DFT results

1. SiCl2 adsorbed on Si-terminated CoSi2(111): detailed balance with unit sticking on r2SCAN+rVV10//rev-vdW-DF2 (remark: the same calculation in rev-vdW-DF2 missed its lab check on binding energies) log10(k_d/s⁻¹) for desorption at 200 °C -11.4, log10(k_d/s⁻¹) for desorption at 300 °C -6.5, log10(k_d/s⁻¹) for desorption at 400 °C -3.1
2. Σ3 (331)/(5 5 11)[1-10] ATGB in fcc Al: DFT (r2SCAN) (remark: not checked against measurements) work of decohesion to relaxed, pristine free surfaces 1.90 J/m2, bulk work of separation W_sep for the same planes as the GB 2.18 J/m2
3. gas-phase reaction TiCl4 + Si(CH3)(OSiH3)3 → Ti(CH3)Cl3 + SiCl(OSiH3)3, second reactant: a molecular model of a methyl; surface modeled: a low-k organosilicate: ωB97X-D3(BJ) r(Ti–C) for the bond formed in the first product 2.01 angstrom, Mayer bond order (MBO) of the newly formed Ti–C bond in the first product 1.20, Ti Hirshfeld charge (first product) 0.45 e, distance between the newly bonded Si and Cl atoms in the second product 2.06 angstrom, MBO of the newly formed Si–Cl bond in product 2 1.12, Hirshfeld atomic charge of silicon at the reaction centre in the second product 0.57 e
4. gas-phase dissociation SiI(NMe2)⁺ → SiI + NMe2⁺: ωB97M-V//ωB97X-D3(BJ) (remark: not checked against measurements; a ground state's spin is unsure; the ion is taken intact, though it has a lower isomer) dissociation energy (T = 0 K) 4.49 eV
5. gas-phase reaction CoCp(CO) + SiH(OSiH3)3 → CoH(Si(OSiH3)3)Cp(CO), second reactant: a molecular model of a hydride; surface modeled: silica: r2SCAN-D4//ωB97X-D3(BJ) (remark: not checked against measurements; the bond is only partly broken in the product) enthalpy change from reactants to products at 298 K -133.1 kJ mol⁻¹
6. a-InGaZnO (In:Ga:Zn = 3:1:2), O atom (bonded to 3 In and 1 Zn; 3.83 Å from the defect) at interstitial H (charge -1; as H on metal; nearest metals Ga at 1.7 Å, In at 1.9 Å, Zn at 2.2 Å, Ga at 3.0 Å and In at 3.4 Å): DFT (r2SCAN) (remark: not checked against measurements; a learned potential made the glass; the structure isn't a minimum in HSE06; usually not the lowest form at this charge; without the cell's charged background, about 0.2 eV higher per unit of positive charge; with the core hole its sign may differ) initial-state O 1s core-level shift (CLS) from the mean O binding energy in the defect-free film -0.50 eV, initial-state O 1s core-level binding energy shift relative to the same atom in the defect-free structure -0.42 eV
7. bare C54-TiSi2(001), surface Si atom (bonded to 2 Si and 4 Ti, and to Si of the adsorbate; 0.1 Å below the adsorbate-free surface's top heavy atom) beside reacted trisilylamine (split into H8NSi3 (on Si and Ti) and H (on Si and Ti)), coverage 0.64 per nm²: r2SCAN+rVV10 (remark: the thin slab distorts; the surface is metastable, as it has a lower form; other products may be lower) length of the shortest silicon–silicon bond 2.41 angstrom, maximum Si–Si bond length 2.53 angstrom, min. Si-Ti bond distance 2.50 angstrom, max. Si-Ti bond distance 2.92 angstrom, surface–adsorbate Si–Si bond distance 2.32 angstrom
8. amorphous InGaZnO4 cooled from the melt at 270 K/ps, O atom (bonded to 1 In and 3 Zn; 3.30 Å from the defect) at interstitial H (charge +1; as a hydroxyl; nearest metals Zn at 2.3 Å, In at 2.5 Å, Zn at 2.8 Å, In at 2.9 Å and Zn at 3.1 Å): DFT (r2SCAN) (remark: such values missed their lab check; a learned potential made the glass) ¹⁷O NMR quadrupolar coupling parameter C_Q -2.64 MHz, quadrupolar asymmetry 0.63
9. Al2O3 (amorphous, 7.2 surface OH per nm²), C atom (bonded to 2 H and 2 C; one of 2 alike) of intact adsorbed BuOH, areal coverage of 0.90 per square nanometer: PBEsol ΔSCF on r2SCAN+rVV10 geometries (remark: not checked against measurements; one small patch, and a learned potential made the glass; the surface is metastable, as it has a lower form) core-level C 1s binding-energy shift (relative to C bonded to 2 H and 2 C in gaseous BuOH, 1.52 and 1.52 Å from its heavy neighbours) -0.11 eV
10. a-InGaZnO (In:Ga:Zn = 1:2:1), O atom (bonded to 1 In and 2 Ga; 3.09 Å from the defect) at an O vacancy holding two H (charge +2; as one H on metal and a hydroxyl; the missing O was bonded to 1 In, 2 Ga and 1 Zn; nearest metals Zn at 1.8 Å, In at 2.0 Å, Ga at 2.4 Å, Ga at 2.8 Å and Ga at 3.2 Å): DFT (r2SCAN) (remark: not checked against measurements; a learned potential made the glass; includes a lasting rearrangement of the glass; without the cell's charged background, about 0.2 eV higher per unit of positive charge; with the core hole its sign may differ) initial-state O 1s core-level shift (CLS) from the mean O binding energy in the defect-free film 0.47 eV, initial-state O 1s core-level binding energy shift relative to the same atom in the defect-free structure 0.14 eV
11. two-atom system of uncharged Ne and Tl in free space, lowest state found, φ defined by V(r) = (Z_1Z_2e²/4πε_0r)φ(r): scalar-relativistic r2SCAN (remark: not checked against measurements; lacks spin-orbit coupling, which matters here) ratio of the interatomic potential to the unscreened nuclear Coulomb repulsion at 1.5 Å 0.00159, ratio of the interatomic potential to the unscreened nuclear Coulomb repulsion at 1.6 Å 0.00112, ratio of the interatomic potential to the unscreened nuclear Coulomb repulsion at 1.8 Å 0.000565, ratio of the interatomic potential to the unscreened nuclear Coulomb repulsion at 2 Å 0.000284, ratio of the interatomic potential to the unscreened nuclear Coulomb repulsion at 2.2 Å 0.000139, ratio of the interatomic potential to the unscreened nuclear Coulomb repulsion at 2.4 Å 6.46e-05
12. KTaO3 perovskite, orthorhombic Amm2 film, (001) epitaxy, isotropic in-plane strain +3%, pseudocubic b ≥ a: DFT (PBEsol) (remark: not checked against measurements) lattice constant a 4.106 angstrom, b 4.106 angstrom, lattice parameter c 3.931 angstrom, V/Z 66.28 Å³, mean octahedron–anion–octahedron bond angle 171.9 deg
13. nitrogen incorporated in place of oxygen in an amorphous oxide of In, Ga and Zn in the atomic ratio 2:3:1, at an O site originally bonded to Ga at 1.86 Å, In at 2.05 Å, Ga at 2.23 Å: HSE06 (relaxed in HSE06) (remark: a learned potential made the glass; not checked against measurements, and a related check on crystals missed; one site in one model; may include the glass's own relaxation) (1+/0) defect level below the bottom of the conduction band 0.63 eV, (0/1-) defect level below the bottom of the conduction band 1.17 eV, (1+/1-) defect level above the top of the valence band 1.89 eV, (1+/0) defect level above the top of the valence band 2.16 eV, (0/1-) defect level above the top of the valence band 1.62 eV
14. 5-layer stack of BN in Ab Ba Ab Ba Ab stacking, anion positions in capital letters, lowest atomic plane first: HSE06 on r2SCAN+rVV10 geometries (remark: not checked against measurements) mean electrostatic potential at the atomic positions in layer 2 referenced to that in layer 1 (bottom layer counted first) 22.1 mV, mean electrostatic potential at the atomic positions in layer 3 referenced to that in layer 2 (bottom layer counted first) 0.6 mV, mean electrostatic potential at the atomic positions in layer 4 referenced to that in layer 3 (bottom layer counted first) -0.6 mV, mean electrostatic potential at the atomic positions in layer 5 referenced to that in layer 4 (bottom layer counted first) -22.1 mV
15. gaseous Cu(acnac), acnac: 4-methylamino-3-penten-2-onato: ωB97M-V//PBE0-D3(BJ) ground-spin-state multiplicity 1
16. wurtzite ZnO with 16.7% Mg on the cation sublattice, ε = -3% (biaxial), (0001) film, Zn40Mg8O48 SQS supercell, collective wurtzite-to-wurtzite inversion via the layered-hexagonal geometry: r2SCAN+rVV10 spontaneous polarisation along c, taken as half the switched charge 97.6 μC/cm², mean anion–cation relative displacement 1.433 angstrom, path-averaged effective charge of an anion -1.93 e